Computed values

Within r²SCAN+rVV10, the etch step F2(g) → F (on a further Si) + F (on the site's neighbour Si and the site's own Sn), with the surface's Si-Sn (the named bond) parted (the first reaction of F2 near the Sn-Si back bond of (*Si)2SnF2; once the site has reacted with 1 F2; Sn in place of the reacting Si atom) on (2×1)-reconstructed Si(100) surface with each dimer atom capped by a single F (1.18 nm² slab model) (remark: the saddle may be that of another motion) is found to have a zero-point correction to the activation barrier (from the adsorbed state) of -0.01 eV and a zero-point correction to the transition-state energy (relative to the separated reactants) of 0.01 eV.